Calculated properties

Task: estimate the DFT (r2SCAN) result for an O atom (bonded to 3 In and 1 Ga; to 2 In and 1 Ga without the defect; 3.30 Å from the defect) at interstitial H (charge -1; as H on metal; nearest metals In at 1.8 Å, In at 2.0 Å, Ga at 2.8 Å, In at 3.1 Å and Zn at 3.2 Å) in amorphous In-Ga-Zn oxide (In:Ga:Zn = 2:2:1) (remark: not checked against measurements; a learned potential made the glass; usually not the lowest form at this charge; without the cell's charged background, about 0.2 eV higher per unit of positive charge; with the core hole its sign may differ).
Answer: initial-state O 1s binding-energy shift (relative to its element's mean in the defect-free film) 0.26 eV and initial-state O 1s binding-energy shift (relative to the same atom without the defect) 0.03 eV

Task: estimate the DFT (r2SCAN) result for interstitial H in zinc-blende Si0.5Ge0.5 (an ordered alloy, charge -1, C3v symmetry).
Answer: bond length H-Si (at the defect, 64-site cell, one k-point) 1.588 Å and net spin moment 0 μB

Task: estimate the optB88-vdW//PBE0-D3(BJ) result for the gas-phase reaction Ru(dmpd)2 → Ru(CH3C(CH2)CHC(CH2)CH2) + Hdmpd (Hdmpd: 2,4-dimethyl-1,3-pentadiene, dmpd: 2,4-dimethylpentadienyl) (remark: not checked against measurements).
Answer: reaction enthalpy at 298 K 382.2 kJ/mol

Task: estimate the rev-vdW-DF2 result for the band of the O-H stretch of OH bonded to Hf (one mode per cell) at the reacting site after the step O-HfCl3* + H2O → O-HfCl2(OH)* + HCl (earlier: HfCl4 binds at O-H and loses Cl as HCl) on OH-terminated α-Al2O3(0001) with 15.3 bridging OH nm⁻² (1.4 nm² cell) (remark: not checked against measurements; the product may have lower forms).
Answer: infrared intensity (per cell, field normal to the surface) 40 km/mol

Q: What does ωB97M(2)//PBE0-D3(BJ) give for the gas-phase reaction Hf(NMe2)3(acac) → Hf(NMe2)3 + acac (acac: acetylacetonato) (remark: not checked against measurements)?
A: The bond dissociation enthalpy at 298 K is 537.6 kJ/mol.

Task: estimate the optB88-vdW//r2SCAN+rVV10 result for RuO4 adsorbed on a full inhibitor layer of methanesulfonic acid (bound by MeSO3H + NH2* → CH3SO3* + NH3; 3.4 per nm²) on amorphous Si3N4, surface groups: 4.3 NH2/nm² + 4.3 NH/nm² (1.16 nm² cell) (remark: not checked against measurements; one patch of a glass that a learned potential made; the slab has a lower form).
Answer: molecular adsorption energy (negative if bound) -0.62 eV

Q: What does transition-state theory on optB88-vdW//r2SCAN+rVV10 give for the reaction Ge-H* + SiH3Cl → Ge-Cl* + SiH4 on Ge(100)-(2×1), with one H on each dimer atom (1.28 nm² cell, gas at 10 Pa) (remark: r2SCAN+rVV10 missed its lab check on sticking probabilities; a lower path may exist)?
A: The Arrhenius activation energy of the reaction from the adsorbed state (250 °C) is 1.37 eV, the log10 of the rate constant of the reaction from the adsorbed state in s⁻¹ (250 °C) is -0.5, the log10 of the reverse rate constant in s⁻¹ (250 °C) is -0.5 and the log10 of the reaction probability per collision (250 °C) is -13.5.

Q: What does r2SCAN-D4//ωB97X-D3(BJ) give for the gas-phase dissociation WF2Cl2 → WF2Cl + Cl (remark: not checked against measurements)?
A: The bond dissociation energy at 0 K is 3.87 eV.

Task: estimate the ωB97M-V/SMD//B3LYP-D4 result for the fourth transition state in the aqueous cleavage of the Si-N bond of Si(NH2)2F-NHSiH3 (a cluster model of silicon nitride) by HF2⁻ (1 further explicit water, etchant at 1 mol/L, associative path; at this point: H transfer).
Answer: Si-N Wiberg bond order (bond to the leaving group) 0.48, intrinsic atomic orbital charge on the central Si 1.87 e and intrinsic atomic orbital charge on the leaving N -1.04 e

Q: What does LAK on r2SCAN geometries give for 3C-SiC (F-43m) with P on 1.56% of the Si sites (7.6×10²⁰ cm⁻³) (periodic array of neutral dopants, at the undoped r2SCAN lattice, no spin-orbit coupling) (remark: not checked against measurements)?
A: The Fermi level above the conduction band edge (undoped host with as many electrons in jellium) is 0.411 eV.

Task: estimate the PBEsol ΔSCF on r2SCAN+rVV10 geometries result for a surface Hf atom (bonded to 4 O and 4 F; 2.4 Å below the adsorbate-free surface's top heavy atom) beside reacted AlMe3 (split into CH3Al (on F) and C2H6 (with no bond to the surface)) on monoclinic HfO2(-111) fluorinated to 18.3 F atoms/nm² (coverage 0.76 per nm²) (remark: its lab check passed, but had no case like this; the surface is metastable, as it has a lower form; other products may be lower; less sure, as electrons probably drifted into a level that the hole pulls down; less sure for a transition metal in a compound).
Answer: core-level Hf 4f7/2 binding-energy shift (relative to the substrate's own line) -0.64 eV

Task: estimate the DFT (r2SCAN) result for Hf0.25Zr0.75O2, orthorhombic, space group Pbcn (No. 60) (stress-free, one quasi-random Zr24Hf8O64 cell).
Answer: shortest edge of the pseudocubic cell 4.968 Å, middle edge of the pseudocubic cell 5.229 Å and longest edge of the pseudocubic cell 5.727 Å

Q: What does optB88-vdW//rev-vdW-DF2 give for V6O13 (C2/m) (remark: not checked against measurements; open d shells are described poorly without a U)?
A: The formation energy is -2.58 eV/atom.
In experiments on it, the formation enthalpy is -1062 kcal/mol (298 K).

Q: What does DFT (r2SCAN) give for a complex of a Sn-for-In substitution and a N-for-O substitution in IGZO (P2/m) (Ga and Zn ordered in rows, charge 0, on the O site with 1 Ga at 1.94 Å and 3 In at 2.21 to 2.23 Å and the In site with 6 O at 2.17 to 2.23 Å)?
A: The Bader charge of O (mean over 2 atoms 2.3 Å from the defect's centre) is -1.29 e, the Bader charge of O (mean over 2 atoms 2.5 Å from the defect's centre) is -1.29 e, the Bader charge of In (mean over 2 atoms 2.6 Å from the defect's centre) is 1.88 e, the Bader charge of Ga (one atom 2.6 Å from the defect's centre) is 1.86 e, the Bader charge of O (one atom 3.0 Å from the defect's centre) is -1.30 e and the Bader charge of O (one atom 3.2 Å from the defect's centre) is -1.30 e.

Q: What does hybrid DFT (HSE06) give for an In atom (bonded to 6 O at 2.07 to 2.29 Å; 2.6 Å into the amorphous InGaZnO4 from the interface) in a stack of amorphous InGaZnO4 with an amorphous SiO2 overlayer (model #2) (remark: one small model of the interface)?
A: The intrinsic-atomic-orbital (IAO) charge of In (ground state) is 1.23 e.

Q: What does DFT (r2SCAN) give for Hf6NiSb2 (P-62m) (r2SCAN structure)?
A: The mean Fermi velocity is 4.12 ×10⁵ m/s.

Task: estimate the LDA on r2SCAN+rVV10 geometries result for a nonpolar o-phase (Pbcn) ZrO2 (101) film with 12 layers of metal ions and vacuum on both sides (indexed on a 5.0 × 5.6 × 5.2 Å cell, bare) (remark: not checked against measurements).
Answer: energy of the crystal that it was cut from relative to the bulk monoclinic (P21/c) phase 198.1 meV per cation

Task: estimate the DFT (r2SCAN) result for wurtzite AlN with Zn on 16.7% of the cation sites and Ti on 16.7% of the cation sites ((0001) film at -3% biaxial strain, one quasi-random Al32Zn8Ti8N48 cell) (remark: not checked against measurements).
Answer: longitudinal sound speed along c at open circuit 9.83 km/s

Q: What does HSE06 on r2SCAN geometries give for an O atom (bonded to 1 In, 2 Ga and 1 Zn; 3.55 Å from the defect) at an O vacancy (charge +2; the missing O was bonded to 2 In and 2 Zn; nearest metals In at 2.0 Å, Zn at 2.4 Å, In at 2.7 Å, Zn at 2.8 Å and In at 3.4 Å) in a-In–Ga–Zn–O with cation ratio In:Ga:Zn = 4:1:1 (remark: such values missed their lab check; a learned potential made the glass; includes a lasting rearrangement of the glass)?
A: The quadrupole coupling C_Q of ¹⁷O is 5.16 MHz.

Task: estimate the HISS result for oxygen vacancy (V_O) close to the interface between amorphous HfO2 and amorphous InGa3Zn2O8 (1.4 Å into the amorphous InGa3Zn2O8 from interface 1, at a site bonded to 2 Ga + 1 Hf) (remark: one site in one model; shallow levels aren't counted; includes a wider rearrangement of the stack; a lower structure may be missing).
Answer: stable charge with the Fermi level at the VBM of amorphous InGa3Zn2O8 2 e and stable charge with the Fermi level at the CBM of amorphous InGa3Zn2O8 0.00 e

Q: What does RPBE//rev-vdW-DF2 give for the reaction CH3C(O)2CHC(CH3)O* → acac* + O* on Ni(111) (acac: acetylacetonate) (remark: not checked against measurements)?
A: The reaction energy (each species adsorbed separately) is -0.97 eV.

Task: estimate the RPBE ΔSCF on r2SCAN+rVV10 geometries result for a surface W atom (bonded to H and 10 W, and to Si of the adsorbate; 0.1 Å above the adsorbate-free surface's top heavy atom; one of 6 alike) beside reacted trisilylamine (split into H8NSi3 (on W) and H (on W)) on bare W(110) (coverage 0.88 per nm²) (remark: its lab check passed, but had no case like this; other products may be lower).
Answer: core-level W 4f7/2 binding energy (from the Fermi level, calibrated to one measured line) 31.11 eV and core-level W 4f7/2 binding-energy shift (relative to the substrate's own line) -0.28 eV

Task: estimate the DFT (r2SCAN) result for SnS-type monolayer SnS (at +1% biaxial strain, relaxed from a polar start) (remark: not checked against measurements).
Answer: valence band maximum relative to the vacuum above -5.064 eV and conduction band minimum relative to the vacuum above -3.080 eV

Task: estimate the harmonic transition-state theory on RPBE//rev-vdW-DF2 result for the reaction CH3CH2CH2CH* → CH3CH2CH2C* + H* on Si-terminated C49-TiSi2(021) (axes a < c < b).
Answer: log10 of the forward rate constant in s⁻¹ (200 °C) 5.5, log10 of the forward rate constant in s⁻¹ (300 °C) 6.8, log10 of the forward rate constant in s⁻¹ (400 °C) 7.8 and log10 of the backward rate constant in s⁻¹ (300 °C, per site at unit coverages) 3.6

Task: estimate the r2SCAN+rVV10 result for isolated K atom on substrate-free 1H-WSe2 single layer with a through-thickness Se divacancy, one Se atom missing from each face at the same lateral site (remark: this method missed its lab check).
Answer: binding energy (at its deepest site, against the free atom, positive if bound) 2.40 eV, energy relative to bulk K (at its deepest site) -1.48 eV and energy relative to an adatom on the pristine sheet (at its deepest site) -1.18 eV

Q: What does LAK give for ZrBi2 (Pnnm) (r2SCAN structure, axes c < a < b) (remark: without dispersion, so weakly bound layers or chains may lie too far apart)?
A: The ballistic conductance per area (across the (111) plane) is 0.0926 ×10¹⁵ S/m².

Task: estimate the LAK + Boltzmann transport with a constant relaxation time result for La3Ni4Ga2 (C2/m) (r2SCAN structure, axes b < c < a) (remark: the same calculation in r2SCAN missed its lab check on Hall coefficients for a constant mean free path).
Answer: ordinary weak-field Hall coefficient at 295 K (negative if electron-like) (averaged over directions) 1.77 ×10⁻¹⁰ m³/C

Task: estimate the transition-state theory on rev-vdW-DF2//r2SCAN+rVV10 result for the reaction O-H* + HfCl4 → O-HfCl3* + HCl at a full inhibitor layer of CF3COOH (bound by CF3COOH + OH* → C2O2F3* + H2O; 3.4 per nm²), less one molecule per cell, on a-SiO2 with an OH site density of 4.1 sites/nm² (1.45 nm² cell, gas at 10 Pa) (remark: not checked against measurements; one patch of a glass that a learned potential made; the slab has a lower form; with estimated vibrations).
Answer: Arrhenius activation energy of the reaction from the adsorbed state (250 °C) 0.48 eV, log10 of the rate constant of the reaction from the adsorbed state in s⁻¹ (250 °C) 8.5, log10 of the reverse rate constant in s⁻¹ (250 °C) 12.2 and log10 of the reaction probability per collision (250 °C) -3.3

Q: What does DFT (r2SCAN) give for an In atom (bonded to 6 O; 3.39 Å from the defect) at an O vacancy (charge +2; the missing O was bonded to 2 In and 2 Ga; nearest metals Ga at 2.3 Å, In at 2.3 Å, Ga at 2.6 Å, In at 2.6 Å and In at 3.4 Å) in amorphous In-Ga-Zn oxide (In:Ga:Zn = 4:2:3) (remark: such values missed their lab check, which had only other elements; a learned potential made the glass)?
A: The quadrupole coupling C_Q of ¹¹⁵In is 231 MHz and the field-gradient asymmetry η is 0.82.

Q: What does r2SCAN+rVV10//rev-vdW-DF2 give for the elementary step Al(N(CH3)2)(Cp)* → Al(N(CH3)2)* + (Cp)* on the mixed Al/Ni termination of NiAl(110) (remark: this method puts whole depositions too far uphill)?
A: The reaction energy (each species adsorbed separately) is 0.40 eV.

Task: estimate the hybrid DFT (HSE06) result for a Ga-for-Ba substitution in tetragonal BTO (remark: the perfect host is probably unstable at 0 K; this method missed its lab check).
Answer: highest stable charge 1 e and lowest stable charge -1 e

Task: estimate the DFT (r2SCAN) result for an Ag-for-Ti substitution in titanium monocarbide (Fm-3m).
Answer: Bader charge of Ag 0.60 e, magnetic moment of Ag 0.0 μB, relaxation volume 3.3 Å³ and shortest Ag-C distance 2.23 Å